monoclinic YAlGa2N4 (space group No. 6); HSE06+D3(BJ)-ATM; theoretical E_gap: 2.9 eV
α-Ta5Si3 (space group No. 140), +2.4% (001) biaxial strain, out-of-plane dimension fixed; GGA-PBEsol; theoretical E_gap: 0.0 eV [expt.: unstrained Ta5Si3 (I4/mcm): band gap = 0 eV (metallic, no gap)]